First-principles data

Crystal; Symmetry; System; Theory; Remark; Enthalpy relative to the fluorite phase [meV/atom]
baddeleyite-type TiO2; P21/c; at 6 GPa; PBEsol; doubtful: it includes the strain energy of another functional's geometry; -210.5